Computed values

LaYIn2O6 in P4/mmm by mBEEF -> cell volume per atom 14 Å³ per atom